ordered Ga₀.₅Al₀.₅Sb in P4̄m2, substitutional Pb on the Ga site, chemically ordered alloy
functional: DD-RSH-CAM
nearest-neighbour Pb–Sb distance, charge state +1: 2.84 Å
off-centre displacement of the Pb atom at charge +1: 0.02 Å
nearest-neighbour Pb–Sb distance, charge state 0: 2.91 Å
off-centre displacement of the Pb atom at charge 0: 0.10 Å
nearest-neighbour Pb–Sb distance, charge state -1: 2.97 Å
off-centre displacement of the Pb atom at charge -1: 0.60 Å